Within DFT (PBEsol), Ag2NiSn in Pmm2, No. 25 (+3% biaxial strain in the (001) plane) is found to have a unit-cell parameter a of 4.679 Å, a unit-cell parameter b of 6.080 Å, a length of lattice vector c of 4.636 Å, a calculated density of 9.900 g cm⁻³, an average nearest-neighbor distance ⟨d_NN⟩ of 2.738 Å and a shortest Ni–neighbor distance in the first coordination shell of 2.748 Å.
Within DFT (PBEsol), Ba2CuTe3 in P-6 (at 8 GPa) is found to have a calculated density of 5.910 g cm⁻³, an average nearest-neighbor distance ⟨d_NN⟩ of 2.671 Å, a shortest Cu–neighbor distance in the first coordination shell of 2.415 Å, a distance from Cu to its farthest first-shell neighbor of 2.415 Å and a volume change of -27.98 %.
HfVGe2 in R-3m, No. 166 was studied in PET-OMat-S (machine-learned potential) (remark: without LO-TO splitting), where its top zone-centre optical mode equals 265 1/cm.
P4SeS5 in Cm, No. 8 (at 0.5 GPa) was studied in DFT-LDA, where its volume equals 18.0 Å³/atom.